We ran PBEsol on Cu3Al [P63/mmc, No. 194] (-0.75% (10-10) biaxial strain) and found that its density of states within about 0.2 eV of the Fermi level is 0.312 states/eV per atom, its energy relative to the unstrained cell is 0.969 meV/atom and its mean in-plane stress, positive in tension is -1.708 GPa.

We ran r2SCAN on Ba2PdNiSb2 [P-6m2, No. 187] and found that its density of states within about 0.2 eV of the Fermi level is 0.669 states/eV per atom, its spin polarisation near the Fermi level is -39.18 % and its largest spin moment on one atom is 0.384 μB.

We ran r2SCAN on Pt5CuP [P4/mmm, No. 123] (uniaxial strain ε = +2.4% along [100]) and found that its density of states within about 0.2 eV of the Fermi level is 0.746 states/eV per atom, its energy relative to the unstrained cell is 3.551 meV/atom and its uniaxial stress, positive in tension is 3.399 GPa.

We ran LDA on Ti3MoSi4 [Pm] (-1.5% biaxial strain in the (001) plane) and found that its density of states within about 0.2 eV of the Fermi level is 0.582 states/eV per atom.

We ran r2SCAN on GdMnSi [P4/nmm, No. 129] (+0.5% (100) biaxial strain) and found that its density of states within about 0.2 eV of the Fermi level is 0.604 states/eV per atom, its spin polarisation near the Fermi level is -30.17 % and its largest spin moment on one atom is 6.929 μB.

We ran HSE06 on HfCrN [P4/nmm, No. 129] (uniaxial strain ε = -1% along [001]) and found that its density of states within about 0.2 eV of the Fermi level is 0.349 states/eV per atom, its energy relative to the unstrained cell is 1.498 meV/atom and its uniaxial stress, positive in tension is -4.319 GPa.

When V3W2 [C2/m] is calculated with BEEF-vdW, the density of states within about 0.2 eV of the Fermi level is 1.127 states/eV per atom.

When AgMnAuAsTe4 [I-4, No. 82] is calculated with PBEsol+SOC, the density of states within about 0.2 eV of the Fermi level is 0.292 states/eV per atom, the largest spin moment on one atom is 3.926 μB and the largest orbital moment on one atom, in size is 0.058 μB.